formula; symmetry; case; theory; result; experiment
rhombohedral Zr3NbN4; R-3m; -; r2SCAN; E_form -1.73 eV/atom; -
orthorhombic Mg2TiS4; Cmmm; -; TASK; calculated TASK lowest direct band gap minus fundamental band gap 0.00 eV; -
WAlSi; P3112; -; r2SCAN; net magnetization 0.00 μB/atom; -
Th2CO2; P-3m1; -; r2SCAN; volume per atom 16.7 Å3/atom; -
β-FeSi2; -; -; Boltzmann equation in r2SCAN; "ratio of coherence conductivity κc to total lattice thermal conductivity κL at 300 K (BTE with the r2SCAN functional) 3.00 %; ratio of κL in the most conductive direction to that in the least conductive at 300 K (Boltzmann transport, r²SCAN) 1.02; lattice contribution to the thermal conductivity along the least conducting axis at 300 K, calculated by solving the BTE with the r²SCAN functional 26.59 W/mK; ⟨Γ/ω⟩ (phonon BTE, r2SCAN, 300 K) 0.30 %; κl,avg at T = 300 K (r²SCAN) 26.91 W/mK"; thermal conductivity 4 W/(m K) (β, 300 K, lattice part, n-type)
rhombohedral Cu2Ag2Sn; R-3m; -; r2SCAN+rVV10; net magnetization 0.00 μB/atom; -
monoclinic PbGeS2; P2_1/c; temperature: 300; r2SCAN+rVV10; κph ∥ c (300 K, BTE, r2SCAN) 1.76 W/mK; -
Co3Mn7O11; P21; element: Mn; PBEsol+U+V (U and V by linear response); PBEsol+U+V band gap 1.26 eV; -